ωB97M-V/SMD//B3LYP-D4 run on the aqueous cleavage of the Si-N bond of SiF3-N(CH3)SiH3 (a cluster model of SiCN) by HF with H3O⁺, 3 further explicit waters, etchant at 1 mol/L, its parts already together, associative path (remark: this method missed its lab check; no saddle was found, so a constrained structure stands in for it) finished: third-step (Si–N bond scission) transition-state electronic energy relative to the reactants at infinite separation = -53.6 kJ mol⁻¹
ωB97M-V/SMD//B3LYP-D4 run on the aqueous cleavage of the Sn-O bond of Sn(CH3)(OH)2-OSn(OH)2CH3 (a cluster model of a tin-oxo resist) by H2PO4⁻, 3 further explicit waters, etchant at 1 mol/L, a path on which the metal first binds the new group (remark: this method missed its lab check; no saddle was found, so a constrained structure stands in for it; includes the metal's uptake of water; the metal may hold too few waters; forms with a further bridge, which can be much lower, were left out) finished: electronic energy of the third transition state relative to the separated reactants (Sn-O forms and Sn-O breaks) = -88.7 kJ/mol
ωB97M-V/SMD//B3LYP-D4 run on HF attack on a WO2(OH)-OWO2OH cluster representing WO3 with W–O bond rupture in aqueous medium, 2 further explicit waters, etchant at 1 mol/L, a path on which the metal first binds the new group (remark: this method missed its lab check; no saddle was found, so a constrained structure stands in for it; includes the metal's uptake of water; the metal may hold too few waters; forms with a further bridge, which can be much lower, were left out) finished: third-step (W–O bond scission) transition-state electronic energy relative to the reactants at infinite separation = -71.2 kJ mol⁻¹
ωB97M-V/SMD//B3LYP-D4 run on cleavage of the Si–Si bond in the Si cluster model Si(SiH3)F2-SiH3 by aqueous HF2⁻, 6 further explicit waters, etchant at 1 mol/L, associative path (remark: this method missed its lab check; no saddle was found, so a constrained structure stands in for it) finished: electronic energy of the third transition state relative to the separated reactants (Si-Si breaks) = -15.0 kJ/mol
ωB97M-V/SMD//B3LYP-D4 run on F⁻ attack on the Si-N bond of Si(NH2)2-NH in the Si(NH2)2NH(SiH2NH)3 ring, a silicon nitride cluster model, in water, 3 further explicit waters, etchant at 1 mol/L, associative path (remark: this method missed its lab check) finished: third-step (Si–N bond scission) transition-state electronic energy relative to the reactants at infinite separation = 9.3 kJ mol⁻¹, ΔEel(separated reactants → product complex) = -74.5 kJ mol⁻¹